Relaxed structures from a DFT study of the aqueous equilibrium [As(C2H3O2)(OH)2] + C2H4O2 ⇌ [As(C2H3O2)2(OH)(H2O)]; ligand, in any protonation state: acetate

They can include metastable forms and fragments. Learned potentials proposed many of the starting structures.

A dissolved species (1 As, 4 C, 7 H and 5 O atoms, singlet), relaxed in B3LYP-D4 in a continuum of water:
17
pbc="F F F"
As 0.551 0.456 1.47
O 1.696 1.526 -1.007
C 2.045 0.364 -0.851
C 2.972 -0.386 -1.76
O 1.614 -0.371 0.178
H 3.286 0.251 -2.595
H 2.462 -1.285 -2.138
H 3.85 -0.722 -1.187
O -2.233 0.922 2.004
C -2.132 0.458 0.873
C -3.282 0.23 -0.063
O -0.954 0.101 0.37
H -4.223 0.543 0.404
H -3.327 -0.837 -0.329
H -3.112 0.794 -0.993
O 0.505 -1.103 2.344
H 0.282 -0.943 3.278

A dissolved species (1 As, 4 C, 9 H and 6 O atoms, singlet), relaxed in B3LYP-D4 in a continuum of water:
20
pbc="F F F"
As 0.804 -0.542 0.662
O -0.114 -1.918 -0.262
C -1.273 -2.473 0.094
C -1.914 -2.023 1.379
O -1.76 -3.327 -0.634
H -2.855 -2.561 1.541
H -2.103 -0.939 1.341
H -1.227 -2.209 2.22
O 0.586 0.588 -0.844
C -0.462 1.405 -0.868
C -0.479 2.311 -2.066
O -1.316 1.402 0.011
H -1.375 2.944 -2.055
H -0.452 1.705 -2.984
H 0.426 2.938 -2.058
O 2.316 -1.225 0
O 2.311 1.58 1.352
H 2.935 1.793 0.64
H 2.874 1.345 2.106
H 3.079 -0.795 0.426

A dissolved species (1 As, 4 C, 7 H and 5 O atoms, singlet), relaxed in B3LYP-D4 in a continuum of water:
17
pbc="F F F"
As -1.684 0.298 -0.082
O 0.172 2.211 1.154
C 0.06 1.22 1.864
C 0.702 1.05 3.209
O -0.668 0.165 1.493
H 1.309 1.927 3.459
H 1.325 0.142 3.204
H -0.084 0.904 3.967
O -1.335 -0.199 -2.931
C -0.282 -0.431 -2.35
C 0.994 -0.845 -3.023
O -0.171 -0.333 -1.026
H 1.777 -0.103 -2.802
H 0.847 -0.929 -4.106
H 1.329 -1.809 -2.609
O -2.46 -1.279 0.177
H -1.832 -1.989 0.405

A dissolved species (1 As, 4 C, 7 H and 5 O atoms, singlet), relaxed in B3LYP-D4 in a continuum of water:
17
pbc="F F F"
As -1.039 -0.71 -0.473
O 0.378 0.329 -1.153
C 0.529 0.305 -2.477
C 1.616 1.213 -2.971
O -0.169 -0.405 -3.191
H 2.567 0.937 -2.492
H 1.386 2.248 -2.675
H 1.706 1.142 -4.061
O -2.166 -1.116 2.149
C -1.207 -0.362 2.241
C -0.733 0.275 3.514
O -0.47 -0.031 1.18
H 0.314 -0.013 3.697
H -0.758 1.37 3.403
H -1.364 -0.036 4.355
O -0.065 -2.205 -0.304
H -0.526 -2.942 -0.742

A dissolved species with 12 outer waters (1 As, 4 C, 31 H and 17 O atoms, singlet), relaxed in B3LYP-D4 in a continuum of water:
53
pbc="F F F"
As -0.303 2.46 -0.759
O 2.044 4.261 -0.728
C 2.291 3.241 -1.359
C 3.627 2.91 -1.959
O 1.379 2.296 -1.573
H 4.333 3.734 -1.801
H 3.509 2.708 -3.034
H 4.01 1.989 -1.492
O -2.991 3.38 -1.704
C -2.149 3.531 -2.591
C -2.457 4.161 -3.92
O -0.895 3.149 -2.462
H -3.512 4.451 -3.977
H -2.216 3.449 -4.724
H -1.814 5.044 -4.06
O -0.684 0.781 -1.185
H -1.207 0.36 -0.43
O -0.356 -0.059 2.89
H 0.034 -0.959 2.823
H -0.64 0.07 3.825
O 1.836 -4.956 2.172
H 1.274 -5.655 2.539
H 1.814 -5.096 1.192
O 0.59 -2.506 2.066
H 1.028 -3.377 2.219
H -0.203 -2.709 1.509
O -2.115 -0.192 0.799
H -2.758 0.559 0.819
H -1.558 -0.097 1.612
O -3.632 2.067 0.679
H -3.341 2.509 -0.149
H -4.594 1.985 0.595
O 1.263 -1.086 -1.884
H 1.75 -1.081 -1.021
H 0.575 -0.397 -1.749
O -0.002 -3.437 -1.698
H -0.355 -3.691 -2.564
H 0.462 -2.561 -1.837
O 1.834 -5.148 -0.558
H 1.159 -4.571 -0.995
H 1.688 -6.032 -0.927
O -1.624 -2.935 0.483
H -1.929 -2.003 0.458
H -1.152 -3.089 -0.368
O 2.397 -0.981 0.606
H 1.773 -1.551 1.119
H 2.116 -0.067 0.835
O -1.207 0.409 5.469
H -2.008 -0.094 5.686
H -0.565 0.147 6.148
O 1.203 1.458 1.277
H 0.632 1.025 1.961
H 1.645 2.194 1.727

A dissolved species with 12 outer waters (1 As, 4 C, 33 H and 18 O atoms, singlet), relaxed in B3LYP-D4 in a continuum of water:
56
pbc="F F F"
As 0.314 -0.02 -0.749
O 0.696 0.778 -3.634
C 1.383 -0.191 -3.332
C 2.358 -0.851 -4.261
O 1.335 -0.762 -2.136
H 2.306 -0.398 -5.257
H 2.145 -1.929 -4.318
H 3.373 -0.738 -3.848
O -2.306 -0.755 0.393
C -2.245 -1.17 -0.769
C -3.356 -1.928 -1.433
O -1.192 -0.971 -1.525
H -4.158 -2.142 -0.718
H -2.964 -2.861 -1.863
H -3.75 -1.32 -2.264
O 0.8 -1.378 0.286
H 0.764 -1.126 1.26
O 2.764 0.93 -0.142
H 3.382 0.183 -0.142
H 2.605 1.149 0.811
O -0.951 -3.99 2.908
H -0.781 -4.009 1.936
H -1.412 -3.136 3.048
O 0.693 -0.812 2.878
H 1.086 -1.616 3.301
H -0.274 -0.88 3.059
O 0.717 4.231 -1.09
H 0.56 3.901 -0.169
H 1.575 3.833 -1.366
O -0.444 -3.838 0.184
H 0.021 -2.97 0.143
H 0.2 -4.484 -0.145
O 3.038 2.956 -1.937
H 3.031 2.218 -1.28
H 3.853 3.448 -1.755
O -2.211 1.966 1.144
H -2.074 1.008 1.019
H -2.637 2.233 0.293
O 0.145 3.343 1.443
H -0.689 2.82 1.344
H 0.805 2.711 1.802
O 1.509 -3.239 3.832
H 0.628 -3.611 3.563
H 1.549 -3.347 4.794
O -3.289 2.417 -1.34
H -3.831 3.205 -1.494
H -2.459 2.563 -1.868
O 2.016 1.493 2.399
H 1.554 0.669 2.698
H 2.623 1.74 3.113
O -0.992 2.825 -2.681
H -0.469 2.036 -2.925
H -0.388 3.352 -2.096
O -1.999 -1.371 3.073
H -2.677 -0.993 3.654
H -2.282 -1.169 2.157
